{"formula": "the gas-phase dissociative ionization e⁻ + SiH3(OtBu) → SiH2(OtBu)⁺ + H + 2 e⁻", "xc": "B2GP-PLYP-D3(BJ)//ωB97X-D3(BJ)", "remark": "not checked against measurements", "thermochemical threshold energy at 0 K [eV]": 10.40}
{"formula": "amorphous SiO2 with 4.1 OH per nm²", "case": "reaction C11H19O2* + H* → Hthd at a full inhibitor layer of 2,2,6,6-tetramethyl-3,5-heptanedione (enol) (bound by Hthd + OH* → C11H19O2* + H2O; 1.4 per nm²), 1.45 nm² cell", "xc": "ωB97M-V//r2SCAN+rVV10", "remark": "r2SCAN+rVV10 missed its lab check on layers' densities and losses; one patch of a glass that a learned potential made; the reference surface relaxed to a lower form; the slab has a lower form", "activation barrier [eV]": 2.46, "reaction energy (to the adsorbed products) [eV]": 2.34, "reaction energy (to the separated products) [eV]": 3.58, "desorption energy of the gaseous product [eV]": 1.24}
{"formula": "gaseous benzotriazole", "case": "C atom (bonded to N and 2 C; C-N 1.36 Å, C-C 1.39 to 1.41 Å), isolated molecule", "xc": "r2SCAN ΔSCF on r2SCAN+rVV10 geometries", "core-level C 1s binding energy (from the vacuum level, calibrated to one measured line) [eV]": 291.79, "core-level C 1s binding-energy shift (relative to C bonded to 4 H in gaseous CH4) [eV]": 0.95, "initial-state part of the C 1s shift (relative to C bonded to 4 H in gaseous CH4) [eV]": 2.24, "final-state (screening) part of the C 1s shift (relative to C bonded to 4 H in gaseous CH4) [eV]": -1.29}
{"formula": "polar orthorhombic Hf0.5Zr0.5O2 (space group 29) with cation-site Mg at 3.12% and compensating O vacancies on 1.56% of the O sublattice", "case": "(111) film at 0% biaxial strain, one quasi-random Zr16Hf15MgO63 cell, uniform polarization reversal with the polar and spacer layers swapping roles", "xc": "LDA", "remark": "the same calculation in r2SCAN+rVV10 missed its lab check; real films switch at far lower fields", "intrinsic coercive field from the path's steepest slope (forward) [MV/cm]": 10.9, "intrinsic coercive field from the path's steepest slope (backward) [MV/cm]": 10.1}
{"formula": "a single Co adatom on Mo(110) with In in a quarter of its top layer", "xc": "PBEsol", "remark": "the same calculation in r2SCAN+rVV10 missed its lab check on metal adatoms; the added element's arrangement is assumed", "adsorption energy from the free atom (negative if bound) [eV]": -4.959}
{"formula": "Al", "sg": "Fm-3m", "case": "Re_Al at the (111) intrinsic stacking fault", "xc": "r2SCAN (VASP)", "relaxation volume (far from the fault) [Å³]": -6.1}
{"formula": "surface reaction CH2CHCHCH2* + O* ⟶ CH2CHCHCH* + OH* on the Rh(111) slab", "xc": "rev-vdW-DF2", "remark": "this method missed its lab check", "activation barrier from the separately adsorbed reactants [eV]": 1.40}
{"formula": "transition structure of the gas-phase HfCl4 + Si(OH)(OSiH3)3 → Hf(OSi(OSiH3)3)Cl3 + HCl reaction", "case": "singlet path; second reactant: a molecular model of a lone silanol; surface modeled: silica", "xc": "ωB97X-D3(BJ)", "remark": "another of the model's groups binds in the highest saddle, which may lie too low", "Hf-Cl distance (breaking bond) [Å]": 2.75, "Hf-Cl Mayer bond order (breaking bond)": 0.41, "H-O distance (breaking bond) [Å]": 1.44, "H-O Mayer bond order (breaking bond)": 0.20, "Hf-O distance (forming bond) [Å]": 2.11, "Hf-O Mayer bond order (forming bond)": 0.66}
{"formula": "clean (0001) facet of Ru", "case": "reaction CoCp2 → C10H9Co* + H* (by C-H scission; CoCp2 = bis(cyclopentadienyl)cobalt), 1.01 nm² cell, gas at 10 Pa", "xc": "transition-state theory on optB88-vdW//r2SCAN+rVV10", "remark": "r2SCAN+rVV10 missed its lab check on sticking probabilities", "Arrhenius activation energy of the reaction from the adsorbed state (250 °C) [eV]": 0.18, "log10 of the rate constant of the reaction from the adsorbed state in s⁻¹ (250 °C)": 10.4, "log10 of the reverse rate constant in s⁻¹ (250 °C)": 5.6, "log10 of the reaction probability per collision (250 °C)": 0.0}
{"formula": "GaN", "sg": "P6_3mc", "case": "intrinsic I2 fault on the (0001) plane, under 2% compressive biaxial strain in the plane, repeated every 47 Å", "xc": "HSE06 on r2SCAN geometries", "remark": "not checked against measurements", "calculated band gap narrowing [eV]": 0.046, "valence band edge relative to the perfect crystal's [eV]": 0.020, "conduction band edge relative to the perfect crystal's [eV]": -0.026, "calculated band gap without the fault [eV]": 3.307}
{"formula": "breakup of surface-bound CH3I into surface-bound CH3 and I fragments on (021)-oriented, Si-terminated C49 TiSi2 (crystal axes chosen so that a < c < b)", "xc": "optB88-vdW//rev-vdW-DF2", "remark": "the same calculation in rev-vdW-DF2 missed its lab check", "activation barrier from the adsorbed reactant [eV]": 0.56, "energy of the transition state relative to the gas-phase reactant [eV]": 0.00}
{"formula": "gas-phase dissociation SnH(OMe)⁺ → Sn(OMe) + H⁺", "xc": "ωB97M-V//ωB97X-D3(BJ)", "remark": "not checked against measurements", "dissociation energy at 0 K [eV]": 7.54}
{"formula": "low-density a-InGaZnO4 model with ρ = 5.24 g·cm⁻³", "case": "O atom (of a hydroxyl; neighbours Zn at 1.96 Å (which has 3 O), Zn at 2.16 Å (5 O), In at 2.22 Å (3 O); H at 0.984 Å; 0.98 Å from the defect) at interstitial H (charge -1; as a hydroxyl; nearest metals Zn at 2.3 Å, Zn at 2.6 Å, In at 2.9 Å, In at 3.0 Å and In at 3.3 Å)", "xc": "LAK ΔSCF on r2SCAN geometries", "remark": "a learned potential made the glass; metals trap two of the electrons, and in HSE06 such forms are almost never as stable as charge +1; without the cell's charged background, about 0.2 eV higher per unit of positive charge", "core-level O 1s binding-energy shift (relative to its element's mean in the defect-free film) [eV]": 1.65}
{"formula": "monoclinic β polymorph of Ga2O3 (C2/m) with O-site Br doping (site fraction 5.56%, dopant density 3.2×10²¹/cm³)", "case": "periodic array of neutral dopants, site beside 3 Ga (1 of them tetrahedral), at the undoped r2SCAN lattice, no spin-orbit coupling", "xc": "TASK on r2SCAN geometries", "remark": "not checked against measurements; forms that distort the whole host were lower", "number of free electrons per dopant": 1}
{"formula": "wet-etch reaction in which NH3 in water breaks the Si-Si bond of silicon modeled as a Si(SiH3)(OH)2-SiH3 cluster", "case": "3 further explicit waters, etchant at 1 mol/L, associative path", "xc": "LC-ωPBE-D3(BJ)/SMD//B3LYP-D4", "remark": "this method missed its lab check", "Gibbs energy of the product complex relative to the separated reactants (25 °C) [kJ/mol]": -50.8}
{"formula": "an extra B atom in amorphous Ta2N", "case": "in one cell, at the highest saddle of the easiest endless path, with nearby atoms N 1.61, Ta 2.30, Ta 2.39, Ta 2.49, Ta 2.67, Ta 2.68 Å away, without zero-point energy", "xc": "r2SCAN", "remark": "not checked against measurements; for H in metallic glasses such barriers are mostly above the measured ones; a learned potential made the glass", "activation energy of permeation (per atom, from α-rhombohedral B) [eV]": 1.53, "activation energy of diffusion [eV]": 3.27}
{"formula": "chlorine-covered silicon (001)-2×1 surface containing rebonded SB steps", "case": "reaction SiCl2(g) + Cl* → SiCl3* (insertion in a surface bond) at a surface Si atom that is rebonded to a step, 4.73 nm² cell", "xc": "r2SCAN+rVV10", "remark": "not checked against measurements", "activation barrier (from the adsorbed state) [eV]": 0.66, "transition-state energy (relative to the separated reactants) [eV]": -0.11, "reverse barrier [eV]": 1.96, "overall barrier (largest rise from any state to a later one) [eV]": 0.66}
{"formula": "amorphous Si3N4 with 4.3 NH2 and 4.3 NH per 100 Å² of surface", "case": "(cyclopentadienyl)tris(dimethylamido)hafnium adsorbed on a full inhibitor layer of butanal (bound by butanal → C4H8O*; 0.9 per nm²), 1.16 nm² cell", "xc": "r2SCAN+rVV10", "remark": "not checked against measurements; one patch of a glass that a learned potential made; the slab has a lower form", "molecular adsorption energy (negative if bound) [eV]": -1.18}
{"formula": "the gas-phase ion-pair formation e⁻ + CF3CF=CHF → CF3CFCH⁺ (rearranged) + F⁻ + e⁻", "case": "parent molecule: (Z)-1,2,3,3,3-pentafluoropropene", "xc": "CCSD(T)//ωB97X-D3(BJ)", "remark": "not checked against measurements", "thermochemical threshold energy at 0 K [eV]": 9.81}
{"formula": "HBr/AlN(10-10) (1.1 molecules nm⁻² adsorbed on the clean surface)", "case": "reaction HBr(g) → HBr(surface, split or whole), 0.93 nm² cell", "xc": "r2SCAN+rVV10", "remark": "not checked against measurements", "mean reaction energy (from zero up to this coverage) [eV]": -3.52}
{"formula": "interstitial H in a stack of orthorhombic Hf0.5Zr0.5O2 between W(001) electrodes with 6.0 more O per nm²", "case": "8.5 Å from the electrode's outer plane at interface 2, in the orthorhombic Hf0.5Zr0.5O2, 7.5×10¹³ per cm²", "xc": "r2SCAN", "remark": "one site in one model", "charge state at the electrode's Fermi level [e]": 1, "number of Bader electrons that the electrode gains from the defect": 0.38, "Bader charge of the H atom [e]": 0.57, "length of the H atom's shortest bond, to O [Å]": 0.970}
{"formula": "WO(OH)⁺ + O + 2e⁻ channel in electron ionization of gaseous WO2(OH)", "xc": "ωB97M-V//ωB97X-D3(BJ)", "remark": "not checked against measurements", "thermochemical threshold energy at 0 K [eV]": 15.19}
{"formula": "AlSb", "case": "B_Sb center, charge -2", "xc": "PBEsol", "distance from B to Al (the 4 nearest Al) [Å]": 2.12, "stretching force constant between B and Al (the 4 nearest Al) [eV/Å²]": 6.7}
{"formula": "beta-Ga2O3", "sg": "C2/m", "case": "C_O-H_i complex, charge 0, spin 1/2, on the O site with 3 Ga at a mean 1.91 Å, about Cs symmetry, nucleus: Ga with 3 O at 1.84 to 1.88 Å and 1 C at 1.91 Å, 1.91 Å from the atom with the most spin", "xc": "HSE06", "remark": "this charge is never the stable one", "quadrupole coupling eQVzz/h of ⁶⁹Ga [MHz]": -37.5, "field-gradient asymmetry η": 0.41, "net spin on the atom (in its Voronoi cell) [electrons]": 0.003, "net s spin on the atom (in its PAW sphere) [electrons]": -0.008, "net p spin on the atom (in its PAW sphere) [electrons]": -0.006, "net d spin on the atom (in its PAW sphere) [electrons]": 0.010}
{"formula": "V_S–V_S (adjacent, same plane) in free-standing 1T-HfS2 monolayer", "xc": "HSE06", "remark": "the spin is unsure; a carrier spreads over the cell; such sites, shapes and spins missed their lab check", "net spin moment (charge +1) [μB]": 1, "net spin moment (charge 0) [μB]": 2}
{"formula": "gaseous NiCl2(SMe2)", "case": "name: dichloro(dimethyl sulfide)nickel", "xc": "ωB97X-D3(BJ)", "Ni-Cl distance (center to ligand) [Å]": 2.135, "Ni-S distance [Å]": 2.316, "Cl-Ni-Cl angle [degrees]": 155, "Cl-Ni-S angle [degrees]": 102}
{"formula": "4-atom Pt cluster on TiN(111) capped by 1 ML NH occupying the N sites of the following layer", "case": "lowest heaped or upright form", "xc": "r2SCAN+rVV10", "remark": "an idealized termination", "shortest Pt-Pt distance within the cluster [Å]": 2.52, "shortest distance to a surface N atom [Å]": 2.04, "net Bader charge on the cluster [e]": -0.16, "net Hirshfeld spin moment on the cluster [μB]": 0.0, "adhesion energy against the free cluster frozen in this shape (positive if bound) [eV]": 3.71}
{"formula": "Si2N2O", "sg": "Cmc21", "case": "vacancy of O, charge +2, atom: N with 3 Si at 1.64 to 1.77 Å, 2.7 Å from the defect", "xc": "PBEsol ΔSCF on r2SCAN geometries", "remark": "such values missed their lab check", "core-level N 1s binding-energy shift (relative to the perfect crystal) [eV]": 1.95}
{"formula": "gaseous O2", "case": "name: oxygen", "xc": "CCSD(T)//ωB97X-D3(BJ)", "remark": "not checked against measurements", "vertical ionization energy [eV]": 12.27, "anion vertical detachment energy [eV]": 0.75}
{"formula": "monoclinic HfO2", "case": "Li_i center, charge +1", "xc": "r2SCAN", "Bader charge of O (one atom 4.4 Å from the defect's centre) [e]": -1.34}
{"formula": "gaseous GeClI⁻", "case": "doublet, anion of: chloroiodogermylene", "xc": "ωB97X-D3(BJ)", "zero-point energy [eV]": 0.037}
{"formula": "Ta3B4", "sg": "Immm", "case": "r2SCAN structure, axes a < b < c", "xc": "LAK", "product ρλ of resistivity and mean free path (constant mean free path, along a) [×10⁻¹⁶ Ω m²]": 8.96, "product ρλ of resistivity and mean free path (constant mean free path, along b) [×10⁻¹⁶ Ω m²]": 11.2, "product ρλ of resistivity and mean free path (constant mean free path, along c) [×10⁻¹⁶ Ω m²]": 12.9, "product ρλ of resistivity and mean free path (constant mean free path, from the conductivity's mean over directions) [×10⁻¹⁶ Ω m²]": 10.8}